Computed values

We ran DFT-r2SCAN on Ba3Sc2Cr2As2O5 (103) [#139] (top layer a half layer of Ba, then As) and found that its Δz of surface Ba (positive away from the slab center) is -0.30 angstrom.

When the fluorine-lanthanum pair (F_O–La_Hf) in ferroelectric orthorhombic hafnium dioxide is calculated with PBE0 (remark: the host may rearrange around F_O–La_Hf(+2); the host may rearrange around La_Hf(+1)), the pairing energy for F_O^{+1} + La_Hf^{+1} ⇌ (F_O–La_Hf)^{+2} (isolated defects minus complex) is 0.10 eV.

We ran DFT-r2SCAN on YPt2In (10-10) [#194] (top layer a half layer of In, then YPt2) and found that its Δz of surface In (positive away from the slab center) is 0.00 angstrom.

We ran r2SCAN with HSE06 band edges on scandium incorporated on the magnesium sublattice (Sc_Mg) in niningerite (magnesium sulphide) (remark: further charges may be stable) and found that its number of unpaired electrons (q = +1) is 0.00 and its number of unpaired electrons (q = 0) is 1.